amorphous oxide with a metal composition of In:Ga:Zn = 1:3:6, Zn atom (bonded to 4 O at 1.91 to 1.98 Å), defect-free, quenched sample 1; r2SCAN (remark: such values missed their lab check; a learned potential made the glass); ⁶⁷Zn quadrupolar coupling constant C_Q: -14.7 MHz; EFG asymmetry parameter η: 0.84
low-density amorphous InGaZnO4 (5.24 g/cm³), Zn atom (bonded to 4 O; to 3 O without the defect; 2.38 Å from the defect) at interstitial H (charge -1; as a hydroxyl; nearest metals Zn at 2.4 Å, Zn at 2.5 Å, Zn at 2.6 Å, In at 3.1 Å and Ga at 3.3 Å); LAK on r2SCAN geometries (remark: such values missed their lab check; a learned potential made the glass; metals trap two of the electrons, and in HSE06 such forms are almost never as stable as charge +1; includes a lasting rearrangement of the glass); ⁶⁷Zn quadrupolar coupling constant C_Q: 14.9 MHz
non-crystalline In-Zn oxide of metal composition In:Zn = 1:1, Zn atom (bonded to 4 O; 3.52 Å from the defect) at interstitial H (charge +1; as a hydroxyl; nearest metals In at 2.3 Å, Zn at 2.5 Å, In at 2.6 Å, In at 2.6 Å and In at 2.9 Å); HSE06 on r2SCAN geometries (remark: such values missed their lab check; a learned potential made the glass); ⁶⁷Zn quadrupolar coupling constant C_Q: 18.0 MHz
non-crystalline In-Zn oxide of metal composition In:Zn = 1:5, Zn atom (with a share of the trapped electrons; neighbours O at 1.95 and 2.00 Å; nearest metal Zn at 2.42 Å; 1.94 Å from the defect) at an O vacancy holding one H (charge -1; as H on metal; the missing O was bonded to 4 Zn; nearest metals Zn at 1.8 Å, Zn at 1.9 Å, Zn at 2.2 Å, Zn at 2.8 Å and Zn at 3.4 Å); LAK on r2SCAN geometries (remark: such values missed their lab check; a learned potential made the glass; it may ionize in a larger cell; metals trap two of the electrons, and in HSE06 such forms are almost never as stable as charge +1); ⁶⁷Zn quadrupolar coupling constant C_Q: 39.8 MHz; EFG asymmetry parameter η: 0.40
amorphous oxide with a metal composition of In:Ga:Zn = 5:1:6, Zn atom (bonded to 4 O; 2.85 Å from the defect) at an O vacancy holding one H (charge +1; as H on metal; the missing O was bonded to 1 In, 1 Ga and 1 Zn; nearest metals Ga at 1.8 Å, In at 2.0 Å, Zn at 2.8 Å, In at 3.4 Å and Zn at 3.7 Å); LAK on r2SCAN geometries (remark: such values missed their lab check; a learned potential made the glass); ⁶⁷Zn quadrupolar coupling constant C_Q: 26.1 MHz
amorphous oxide with a metal composition of In:Ga:Zn = 4:2:3, Zn atom (bonded to 4 O; 3.59 Å from the defect) at interstitial H (charge -1; as a hydroxyl; nearest metals In at 2.3 Å, Zn at 2.5 Å, In at 2.6 Å, Zn at 2.8 Å and In at 2.9 Å); HSE06 on r2SCAN geometries (remark: such values missed their lab check; a learned potential made the glass; metals trap two of the electrons, and in HSE06 such forms are almost never as stable as charge +1; includes a lasting rearrangement of the glass); ⁶⁷Zn quadrupolar coupling constant C_Q: 17.9 MHz
amorphous oxide with a metal composition of In:Ga:Zn = 5:1:3, Zn atom (bonded to 4 O at 1.90 to 1.99 Å), defect-free, quenched sample 1; r2SCAN with semicore states (remark: such values missed their lab check; a learned potential made the glass); ⁶⁷Zn quadrupolar coupling constant C_Q: -15.9 MHz
non-crystalline Ga-Zn oxide of metal composition Ga:Zn = 5:1, Zn atom (bonded to 5 O; to 4 O without the defect; 3.38 Å from the defect) at interstitial H (charge +1; as a hydroxyl; nearest metals Ga at 2.3 Å, Ga at 2.4 Å, Ga at 2.5 Å, Ga at 2.5 Å and Ga at 3.1 Å); r2SCAN (remark: such values missed their lab check; a learned potential made the glass; the sign means little, as η is near 1); ⁶⁷Zn quadrupolar coupling constant C_Q: -18.6 MHz; EFG asymmetry parameter η: 0.92
non-crystalline In-Zn oxide of metal composition In:Zn = 1:3, Zn atom (bonded to 4 O; 2.79 Å from the defect) at an O vacancy holding one H (charge -1; as H on metal; the missing O was bonded to 1 In and 3 Zn; nearest metals Zn at 1.5 Å, Zn at 2.0 Å, Zn at 2.1 Å, In at 2.1 Å and In at 3.5 Å); r2SCAN (remark: such values missed their lab check; a learned potential made the glass; it may ionize in a larger cell; metals trap two of the electrons, and in HSE06 such forms are almost never as stable as charge +1); ⁶⁷Zn quadrupolar coupling constant C_Q: 30.4 MHz; EFG asymmetry parameter η: 0.41
amorphous Ga-Zn oxide (Ga:Zn = 1:2), Zn atom (bonded to 4 O; 2.94 Å from the defect) at an O vacancy holding one H (charge -1; as H on metal; the missing O was bonded to 1 Ga and 3 Zn; nearest metals Zn at 1.5 Å, Zn at 1.6 Å, Zn at 1.8 Å, Zn at 2.0 Å and Zn at 3.3 Å); r2SCAN (remark: such values missed their lab check; a learned potential made the glass; metals trap two of the electrons, and in HSE06 such forms are almost never as stable as charge +1); ⁶⁷Zn quadrupolar coupling constant C_Q: 26.8 MHz; EFG asymmetry parameter η: 0.47
amorphous In-Ga-Zn oxide (In:Ga:Zn = 1:1:2), Zn atom (bonded to 4 O; 2.76 Å from the defect) at an O vacancy holding two H (charge +2; as one H on metal and a hydroxyl; the missing O was bonded to 2 In and 2 Zn; nearest metals In at 2.0 Å, Zn at 2.5 Å, In at 2.8 Å, Zn at 3.1 Å and Zn at 3.5 Å); LAK on r2SCAN geometries (remark: such values missed their lab check; a learned potential made the glass); ⁶⁷Zn quadrupolar coupling constant C_Q: -27.4 MHz
non-crystalline Ga-Zn oxide of metal composition Ga:Zn = 2:1, Zn atom (bonded to 4 O; 3.93 Å from the defect) at an O vacancy holding one H (charge +1; as H on metal; the missing O was bonded to 3 Ga; nearest metals Ga at 1.8 Å, Ga at 2.0 Å, Ga at 2.3 Å, Zn at 3.2 Å and Ga at 3.3 Å); HSE06 on r2SCAN geometries (remark: such values missed their lab check; a learned potential made the glass); ⁶⁷Zn quadrupolar coupling constant C_Q: 39.2 MHz
non-crystalline Ga-Zn oxide of metal composition Ga:Zn = 1:5, Zn atom (bonded to 4 O; 3.91 Å from the defect) at an O vacancy holding two H (charge +2; as one H on metal and a hydroxyl; the missing O was bonded to 4 Zn; nearest metals Zn at 2.1 Å, Zn at 2.2 Å, Zn at 2.3 Å, Zn at 2.8 Å and Zn at 3.7 Å); r2SCAN (remark: such values missed their lab check; a learned potential made the glass); ⁶⁷Zn quadrupolar coupling constant C_Q: 20.5 MHz; EFG asymmetry parameter η: 0.61
amorphous oxide with a metal composition of In:Ga:Zn = 1:1:4, Zn atom (bonded to 4 O; 3.58 Å from the defect) at an O vacancy (charge 0; the missing O was bonded to 1 In and 3 Zn; nearest metals Zn at 1.5 Å, Zn at 1.7 Å, In at 1.9 Å, Zn at 2.5 Å and Zn at 3.6 Å); LAK on r2SCAN geometries (remark: such values missed their lab check; a learned potential made the glass); ⁶⁷Zn quadrupolar coupling constant C_Q: -19.8 MHz
amorphous In-Ga-Zn oxide (In:Ga:Zn = 3:2:1), Zn atom (bonded to 4 O; 3.94 Å from the defect) at interstitial H (charge -1; as a hydroxyl; nearest metals Zn at 2.3 Å, In at 2.5 Å, Ga at 2.6 Å, In at 2.8 Å and In at 3.4 Å); r2SCAN (remark: such values missed their lab check; a learned potential made the glass; it may ionize in a larger cell; metals trap two of the electrons, and in HSE06 such forms are almost never as stable as charge +1; the sign means little, as η is near 1); ⁶⁷Zn quadrupolar coupling constant C_Q: 34.4 MHz; EFG asymmetry parameter η: 0.99
amorphous oxide with a metal composition of In:Ga:Zn = 2:1:1, Zn atom (neighbours O at 1.88, 1.89 and 1.90 Å; nearest metal Ga at 2.91 Å; 2.22 Å from the defect) at an O vacancy (charge +2; the missing O was bonded to 2 In and 2 Zn; nearest metals Zn at 2.2 Å, Zn at 2.4 Å, In at 2.5 Å, In at 2.7 Å and Ga at 2.9 Å); r2SCAN (remark: such values missed their lab check; a learned potential made the glass; includes a lasting rearrangement of the glass); ⁶⁷Zn quadrupolar coupling constant C_Q: 60.6 MHz; EFG asymmetry parameter η: 0.11
amorphous oxide with a metal composition of In:Ga:Zn = 2:1:2, Zn atom (bonded to 4 O at 1.90 to 2.08 Å) (the higher in coupling of 2 such), defect-free, quenched sample 4; r2SCAN with semicore states (remark: such values missed their lab check; a learned potential made the glass); ⁶⁷Zn quadrupolar coupling constant C_Q: 18.6 MHz